{"compound": "A-type Yb2O3", "system": "U: 5, valence: 3", "method": "r2SCAN+U, with Yb³⁺ and U = 5 eV", "position of the highest filled 4f level by r2SCAN+U [eV]": -3.0, "position of the lowest empty 4f level by r2SCAN+U [eV]": 2.9}
{"compound": "EuSr2SbO6", "space_group": "No. 225", "system": "U: 5, valence: 3", "method": "r2SCAN+U, with Eu³⁺ and U = 5 eV", "position of the highest filled 4f level by r2SCAN+U [eV]": -2.7, "position of the lowest empty 4f level by r2SCAN+U [eV]": 3.0}
{"compound": "Al4Mo2Sm", "space_group": "No. 139", "system": "U: 5, valence: 3", "method": "r2SCAN+U, with Sm³⁺ and U = 5 eV", "position of the highest filled 4f level by r2SCAN+U [eV]": -5.6, "position of the lowest empty 4f level by r2SCAN+U [eV]": 0.5}
{"compound": "YbAs2O4Cl", "space_group": "No. 30", "system": "U: 5, valence: 3", "method": "r2SCAN+U, with Yb³⁺ and U = 5 eV", "position of the highest filled 4f level by r2SCAN+U [eV]": -4.5, "position of the lowest empty 4f level by r2SCAN+U [eV]": 1.6}